oxygen vacancy with incorporated hydrogen near the interface between amorphous Hf0.5Zr0.5O2 and the amorphous SiO2 beneath it, at a depth of 1.2 Å in amorphous Hf0.5Zr0.5O2 from interface 1 | HSE06 hybrid DFT (remark: one site in one model; a nearby site is lower; a lower state of another sort isn't counted; a lower structure may be missing; the passivant doesn't stay bonded at the defect; includes a wider rearrangement of the stack; not checked against measurements) | passivation reaction energy (negative if exothermic) exchanging atoms with H2 molecules (Fermi level at mid-gap of amorphous Hf0.5Zr0.5O2): -0.91 eV
O-vacancy–2H complex near the interface of a Si4O5N2 overlayer on Si(001), distance from interface 2 into the Si: 0.6 Å | HISS (remark: one site in one model; a nearby site is lower; a lower state of another sort isn't counted; not checked against measurements) | passivation reaction energy (negative if exothermic) exchanging atoms with H2 molecules (Fermi level at mid-gap of Si): -0.05 eV
H-decorated V_O near the interface of SiO2 on Si0.75Ge0.25(001) strained to match Si, 0.3 Å from interface 1 on the Si0.75Ge0.25 side | r2SCAN meta-GGA (remark: one site in one model; not checked against measurements) | passivation reaction energy (negative if exothermic) exchanging atoms with H2 molecules (Fermi level at mid-gap of Si0.75Ge0.25): 0.48 eV
O vacancy with added 2 H near the interface of SiO2 on Si(001) (model 3), distance from interface 1 into the Si: 0.3 Å | r2SCAN meta-GGA (remark: one site in one model; not checked against measurements) | passivation reaction energy (negative if exothermic) exchanging atoms with H2 molecules (Fermi level at mid-gap of Si): -0.43 eV
regular Ge-Ge bond near the GeO2/Ge(001) interface with 2 H atoms added, distance from interface 1 into the Ge: 1.1 Å | HISS (remark: one site in one model; not checked against measurements) | passivation reaction energy (negative if exothermic) exchanging atoms with H2 molecules (Fermi level at mid-gap of Ge): 0.36 eV
O vacancy with added 2 H near the interface of Hf0.5Zr0.5O2/SiO2 on Si(001), first SiO2/Hf0.5Zr0.5O2 interface (no. 2), 0.1 Å into the amorphous Hf0.5Zr0.5O2 | HISS (remark: one site in one model; the defect moves or rebonds away from this site; includes a wider rearrangement of the stack; a lower state of another sort isn't counted; a lower structure may be missing; not checked against measurements) | passivation reaction energy (negative if exothermic) exchanging atoms with H2 molecules (Fermi level at mid-gap of Si): -0.68 eV
an O vacancy with added H near the interface of amorphous ZrO2 on amorphous SiO2, 0.3 Å into the amorphous ZrO2 from interface 1 | HSE06 hybrid DFT (remark: one site in one model; a lower structure may be missing; the passivant doesn't stay bonded at the defect; includes a wider rearrangement of the stack; not checked against measurements) | passivation reaction energy (negative if exothermic) exchanging atoms with H2 molecules (Fermi level at mid-gap of amorphous ZrO2): -0.54 eV
sulfur vacancy with an added hydrogen atom near the interface of amorphous Al2O3 deposited on monolayer MoS2, z = 1.5 Å into the MoS2 monolayer, with z = 0 at interface 1 | HSE06+D3(BJ) (remark: one site in one model; not checked against measurements) | passivation reaction energy (negative if exothermic) exchanging atoms with H2 molecules (Fermi level at mid-gap of monolayer MoS2): -0.56 eV
oxygen vacancy with added hydrogen near the interface between HfO2 and (001) silicon, a-HfO2, 1.1 Å from interface 1 = upper Si(001) surface in contact with HfO2 | HISS (remark: one site in one model; not checked against measurements) | passivation reaction energy (negative if exothermic) exchanging atoms with H2 molecules (Fermi level at mid-gap of Si): -0.39 eV
B substituting for C, plus added H, near the SiO2/4H-SiC(11-20) interface, interface 1, depth 2.2 Å on the 4H-SiC side | HISS (remark: one site in one model; not checked against measurements) | passivation reaction energy (negative if exothermic) exchanging atoms with H2 molecules (Fermi level at mid-gap of 4H-SiC): -0.46 eV